Within DFT-PBEsol, the Ta₂VO₆(112̄0) surface in P3̄1m, trigonal (7.7 Å slab) is found to have a workfunction of 4.40 eV.

Within r²SCAN+D3(BJ), the IrO₂(101) surface in P4₂/mnm, tetragonal (10.3 Å slab) is found to have a workfunction of 5.34 eV.

Within r²SCAN+rVV10, the (100) surface of Cd2SSe in Pmmn (9.7 Å film) is found to have a workfunction of 5.14 eV.

Within HISS, the RuCoCuAl(110) surface in F4̄3m, cubic (8.2 Å slab) (remark: doubtful) is found to have a workfunction of 4.25 eV.